Crystal & Space group & System & Method & Remark & Result & observed \\
\hline
tetragonal AuAl intermetallic & P4/nmm & (001) facet, 10.5 Å thick film & r²SCAN+SOC & doubtful & D(E) averaged from about 0.2 eV below to about 0.2 eV above EF 0.263 states/eV per atom & - \\
ordered PtS0.5Se1.5 & - & antimony-for-selenium substitution (Sb_Se) (site 5 of 6) in a sheet, dopant: Sb, 16.7% & DFT (PBEsol) & - & D(E) averaged from about 0.4 eV below to about 0.4 eV above EF 0.429 states/eV per atom & - \\
chalcopyrite magnesium silicon diphosphide & - & silver-for-magnesium substitution (Ag_Mg), substituted fraction x = 1/10 & r²SCAN+D3(BJ)-ATM & - & substitutional energy 2.28 eV & - \\
rhombohedral Ni6ZnAl8 intermetallic & R-3 & cadmium-for-aluminum substitution (Cd_Al) (11-fold site), substituted fraction x = 1/16 & DFT (PBEsol) & - & substitutional energy 1.38 eV & - \\
tetragonal TiPd2 intermetallic & I4/mmm & iron-for-palladium substitution (Fe_Pd), substituted fraction x = 1/18 & HSE06 hybrid DFT & doubtful: it includes the strain energy of another functional's geometry & substitutional energy 1.15 eV & - \\
Ca2Ag & - & (10-10) film, about 7 Å thick, with Sr for the outermost Ca & r2SCAN meta-GGA & - & D(E) averaged from about 0.2 eV below to about 0.2 eV above EF 0.840 states/eV per atom & - \\
orthorhombic Co3Pt3Ni2 intermetallic & Immm & (100) facet, 5.4 Å thick film & HSE06 hybrid DFT & doubtful: it includes the strain energy of another functional's geometry & surface formation energy 1.85 J m-2 & - \\
hexagonal Ti2Sn intermetallic & P6_3/mmc & silicon-for-titanium substitution (Si_Ti) (11-fold site), substituted fraction x = 1/24 & r2SCAN meta-GGA & - & lattice parameter a 4.723 Å; c lattice constant 5.636 Å; doped-site bond distance d_avg, averaged over the 11 nearest neighbours 2.883 Å; change in cell volume per atom 0.005 % & - \\
tetragonal calcium magnesium vanadium oxide CaMg6VO8 & P4/mmm & neutral oxygen monovacancy (v_O) (next to 5 Mg and 1 V), supercell of 32 atoms & HSE06 hybrid DFT & doubtful & theoretical largest gap near EF 2.778 eV & - \\
RbIO3 & Pmn21 & - & MACE-MPA-0 (machine-learned potential) & - & formation energy per atom -1.16 eV per atom & - \\
In2Al6P5As3 & P3m1 & neutral P vacancy (site 3 of 5), 48-atom cell, from the pure elements & r2SCAN meta-GGA & doubtful & defect formation energy 2.90 eV & - \\
hexagonal La3IrPd2Sn3 intermetallic & P-62m & (10-10) facet, 6.5 Å thick film & PET-OMat-S (machine-learned potential) & - & surface formation energy 0.85 J m-2 & - \\
tetragonal CoPt4Ni intermetallic & P4/mmm & - & HSE06 hybrid DFT & - & theoretical band gap 0.00 eV & - \\
spinel manganese(IV) oxide & - & - & N12-SX & not the ground state & theoretical band gap 2.29 eV & MnO2 (β): band gap = 0.26 eV (thermal gap from intrinsic conduction, intrinsic conductivity vs temperature) \\
monoclinic Ga7P4AsSb2 & Cm & neutral antisite arsenic on the antimony sublattice (As_Sb) (site 2 of 2), vs. pure elements, 28 atoms/cell & r2SCAN meta-GGA & - & defect formation energy -0.63 eV & - \\
Cs2SnSb2 & C2/c & Si substituting for Sb, 1 in 12 & DFT (PBEsol) & - & theoretical E_LUMO − E_HOMO 0.179 eV & - \\
scheelite-type lutetium vanadate & - & (101) facet, 9.0 Å thick film & WC & doubtful: it includes the strain energy of another functional's geometry & surface formation energy 1.12 J m-2 & - \\
monoclinic lithium scandium ruthenium oxide LiSc2RuO6 & P2_1/c & calcium-for-scandium substitution (Ca_Sc), substituted fraction x = 1/8 & r²SCAN+D3(BJ) & not the ground state & net μ_spin per cell 11 μ_B; maximum local spin moment 1.644 μ_B & - \\
trigonal cadmium zinc sulfide CdZn2S3 & P31m & (10-10) facet, 17.5 Å thick film & r2SCAN meta-GGA & - & surface formation energy 0.44 J m-2 & - \\
tetragonal molybdenum monophosphide (MoP) & I4_1md & (110) facet, 6.8 Å thick film & HSE06 hybrid DFT & - & WF 4.33 eV & - \\
rhombohedral tin ditelluride (SnTe2) & R-3m & - & HSE06+D3(BJ) & - & D(E) averaged from about 0.2 eV below to about 0.2 eV above EF 0.380 states/eV per atom & - \\
scandium bismuth telluride Sc3BiTe2 & - & (001) surface slab, about 12 Å thick, orientation given in the ordered crystal's axes, with selenium in place of the outermost tellurium & r2SCAN meta-GGA & - & WF 2.94 eV & - \\
monoclinic AlGa3N3As & Pm & mercury-for-gallium substitution (Hg_Ga) (site 4 of 6), substituted fraction x = 1/12 & r2SCAN meta-GGA & - & lattice parameter a 8.187 Å; cell parameter along the b axis 3.306 Å; c lattice constant 8.134 Å; doped-site bond distance d_avg, averaged over the 4 nearest neighbours 2.360 Å; change in cell volume per atom 1.792 % & - \\
monoclinic lanthanum yttrium scandium oxide La3YSc2O9 & Cm & nitrogen-for-oxygen substitution (N_O) (site 3 of 9), substituted fraction x = 1/27 & DFT (PBEsol) & - & net μ_spin per cell 1 μ_B; maximum local spin moment 0.641 μ_B & - \\
Co3PtNi2 & I41/amd & (001) surface, 10.5 Å film & PET-OMat-S (machine-learned potential) & - & surface formation energy 2.51 J m-2 & - \\
tetragonal sodium tetrathiotantalate (Na3TaS4) & I-42m & niobium-for-tantalum substitution (Nb_Ta), substituted fraction x = 1/5 & DFT (PBEsol) & - & substitutional energy 0.24 eV & - \\
ferroelectric lithium metatantalate & R3c & nickel-for-tantalum substitution (Ni_Ta), substituted fraction x = 1/8 & LDA+U & - & net μ_spin per cell 1 μ_B; maximum local spin moment 0.262 μ_B & - \\
Ag3PtAu4Al8 & P1 & - & r2SCAN meta-GGA & - & formation energy per atom -0.34 eV per atom & - \\
tetragonal Pt3Pd2 intermetallic & I4/mmm & (110) facet, 7.8 Å thick film & HSEsol & - & D(E) averaged from about 0.2 eV below to about 0.2 eV above EF 0.962 states/eV per atom & - \\
trigonal barium tantalum rhodium oxide BaTaRhO6 & P312 & (11-20) facet, 10.5 Å thick film & r2SCAN meta-GGA & - & magnetic moment 0.11 μB/atom & - \\
tetragonal SrMgTiPt2 intermetallic & I-4m2 & (100) facet, 4.3 Å thick film & r²SCAN+SOC & - & D(E) averaged from about 0.2 eV below to about 0.2 eV above EF 0.992 states/eV per atom & - \\
LaCrS3 & Pnma & (001) surface, 6.5 Å film & GAM & doubtful: it includes the strain energy of another functional's geometry & surface formation energy 0.62 J m-2 & - \\